Simulation summary

When Co2Pt3Mn4 in C2/m, No. 12 is calculated with GGA-PBEsol, the mean distance from Pt to its 12 nearest neighbours is 2.665 Å.

When FePt3Au2 in C2/m, No. 12 is calculated with r²SCAN, the mean distance from Pt to its 12 nearest neighbours is 2.808 Å and the mean distance from Au to its 12 nearest neighbours is 2.830 Å.